We ran HSE06 on neutral Hg on the Te site in CdHg2SeTe2 in No. 119 (supercell of 30 atoms) and found that its computed largest gap near EF is 0.715 eV and its computed HOMO-LUMO gap is 0.715 eV.
We ran r2SCAN+D3(BJ)-ATM+SOC on the (11-20) facet of SrMgPt2Si2 in No. 164 (8.5 Å thick film) and found that its work function is 3.78 eV.
When SrPdMnGe2 in No. 119 is calculated with PBEsol+DMFT, the largest long-lived d-shell local moment in the paramagnetic state is 3.295 Bohr magnetons and the maximum short-time (τ = 0) d-shell moment is 3.499 Bohr magnetons.
We ran r2SCAN+D3(BJ) on an As dopant on a S site in 2H-niobium disulfide (1/16 substitution) (remark: doubtful: the cells may differ in a second way, such as a distortion that only some of them made, so their differences needn't come from the stated change) and found that its DOS within ~0.4 eV of EF is 0.577 states/eV per atom.
When a neutral missing Zr atom (site 3 of 3) in HfZr3Sb2As2 in No. 156 (supercell of 32 atoms) is calculated with rev-vdW-DF2, the DOS within ~0.4 eV of EF is 0.448 states/eV per atom.
We ran r2SCAN on a neutral missing Ga atom (5-fold site) in SrZnGa2Sn in No. 44 (supercell of 25 atoms) and found that its average nearest-neighbor outward relaxation at the defect site is -0.098 Å and its largest atomic shift in the host crystal is 0.295 Å.
We ran r2SCAN+rVV10 on neutral K on the La site in KLaFe2O6 in No. 123 (supercell of 40 atoms) (remark: doubtful) and found that its net spin magnetisation per cell is 30.2 Bohr magnetons.
When Y2Ni2Cu3 in No. 12 is calculated with rev-vdW-DF2, the DOS within ~0.2 eV of EF is 0.576 states/eV per atom.
We ran GAM on Mg5Rh6Sn in No. 12 and found that its DOS within ~0.4 eV of EF is 0.528 states/eV per atom.
We ran HSE06 on BaIn6Ga2 in No. 123 and found that its mean atomic volume is 26.7 Å³ per atom.
When the (010) facet of wurtzite-derived beryllium silicon nitride (14.4 Å thick film) is calculated with rSCAN, the electron affinity χ is 2.74 eV.
We ran r2SCAN on the (110) surface of NbV4Mn5 in P4/mmm (4.1 Å film) (remark: doubtful) and found that its surface energy σ is 2.20 J/m².
When Ge2BiGaTe5 in No. 160 is calculated with LDA, the DOS within ~0.4 eV of EF is 0.373 states/eV per atom.
We ran HSE06+D3 on In2Te4S in C2/m (remark: doubtful: the cell and its end members may not have kept one structure) and found that its mixing energy relative to In2Te5 and In2S5 in the C2/m structure is 119.5 meV/atom.
When a Mg dopant on an Ag site (next to 6 Ag and 6 Pd) in Pd4Ag5 in No. 139 (1/15 substitution) is calculated with r2SCAN (remark: doubtful), the DOS within ~0.4 eV of EF is 0.393 states/eV per atom.
We ran PBEsol on the (100) facet of Ge2Si in No. 10 (d_slab = 10.3 Å, hydrogen termination) and found that its surface energy γ relative to the bulk crystal and gas-phase H2 is 0.426 J/m².